Computed values

* amorphous InGaZnO4 with a low mass density of 4.75 g cm⁻³, O atom (bonded to 2 In and 1 Zn at 1.90 to 2.09 Å), defect-free, quenched sample 7: r2SCAN with semicore states (remark: such values missed their lab check; a learned potential made the glass) ¹⁷O QCC (C_Q) 4.84 MHz